Calculated properties

monoclinic ordered Cd0.75Zn0.25Se0.5Te0.5(010) slab in Cm, 8.9 Å thick film / PBE / ionization potential 5.5 eV
orthorhombic ordered K0.5Na0.25Li0.25AuS in Imm2 / AM05 (remark: doubtful: it includes the strain energy of another functional's geometry) / energy of mixing ΔE_mix (reference states: KNaAu2S2 and KLiAu2S2, both in space group Amm2) -0.095 meV atom⁻¹